fluorite-type cobalt disilicide in Fm-3m, No. 225, (111) face, 9.3 Å film; GGA-PBEsol; vacuum work function 5.1 eV; vs measured: CoSi2 (Fm-3m): work function 4.4 eV (approximate mid-value of reported values)
Heusler Co2ZnGe, (110) face, 6.0 Å film; GGA-PBEsol; vacuum work function 4.9 eV
ordered W0.5Mo0.5 in Cmmm, No. 65, (010) face, 8.9 Å film; GGA-PBEsol; vacuum work function 4.9 eV
Ta2TiC3 in P-3m1, No. 164, (10-10) face, 10.8 Å film; r²SCAN; vacuum work function 4.3 eV
pyrite-type platinum dibismuthide in Pa-3, No. 205, (001) face, 13.7 Å film; GGA-PBE; vacuum work function 4.1 eV
manganese monoboride, slab cut parallel to the (001) plane, about 8 Å thick; LDA; vacuum work function 5.1 eV
B1 tantalum monocarbide, (110) face, 6.3 Å film; GGA-PBE; vacuum work function 4.2 eV; vs measured: TaC (Fm-3m): work function 3.93 eV (298 K)
L21 VMn2Al, (110) face, 4.1 Å film; GGA-PBE (remark: doubtful); vacuum work function 4.5 eV